DFT results

## rhombohedral CuSe2Y (R3m, No. 160), element: Cu
PBEsol, harmonic results
PBEsol frequency of the lowest zone-center optical mode (imaginary given as negative): 63 1/cm
highest zone-centre vibrational frequency in PBEsol neglecting LO–TO splitting: 238 1/cm
PBEsol-calculated frequency of the lowest-lying cell-doubling phonon (negative for an unstable mode): 25 1/cm
GGA-PBEsol frequency of the leading phonon instability (negative, 0 if absent): 0 1/cm
upper edge of the PBEsol phonon spectrum: 268 1/cm
PBEsol mean phonon frequency ⟨ω⟩: 136 1/cm